formula & method & remark & result \\
\hline
P6_3mc CdBr2(0001) [4H polytype]/R-3c Al2O3(0001) interface & r2SCAN+rVV10 & - & work of separation per unit area 0.325 J/m²; shortest film–substrate distance 2.64 angstrom; interface dipole Δ -0.544 eV \\
Fm-3m NaCl(100) on P63/mmc CuScO2(11-20) & r2SCAN+rVV10 & - & work of separation per unit area 0.717 J/m²; shortest film–substrate distance 2.48 angstrom; interface dipole Δ 0.119 eV \\
Pm-3m CuAu3(110) on Fm-3m CaO(100) & r2SCAN+rVV10 & this method failed a lab check: work of separation & work of separation per unit area 1.03 J/m² \\
Pm-3m CoGa(110)/Fm-3m LiF(100) interface & r2SCAN+rVV10 & this method failed a lab check: work of separation & work of separation per unit area 0.313 J/m² \\